[LAK on r2SCAN geometries] melt-quenched amorphous InGaZnO4 (quench rate 270 K/ps), Ga atom (bonded to 4 O; 3.29 Å from the defect) at an O vacancy holding one H (charge +1; as H on metal; the missing O was bonded to 2 In and 1 Zn; nearest metals Zn at 1.9 Å, In at 2.1 Å, In at 2.3 Å, Ga at 3.2 Å and Ga at 3.3 Å) (remark: such values missed their lab check; a learned potential made the glass): ⁷¹Ga quadrupole coupling C_Q (eQV_zz/h) = 17.9 MHz